Simulation summary

r2SCAN predicts that NbFeCoZn (F-43m) has an elastic constant (C11) of 231 GPa, an elastic constant (C12) of 120 GPa and an elastic constant (C44) of 111 GPa.

r2SCAN+U+rVV10 predicts that CrRb₃Cl₆ (R-3c) has an electron density of states mass of 8.3 m_e, an effective density of conduction states at 300 K of 6e+20 per cm³, a distance to the next conduction band of its spin of 0.00 eV, a distance to the conduction bottom of the other spin of 1.31 eV, a hole mass of 10 m_e and a hole density of states mass of 9.0 m_e.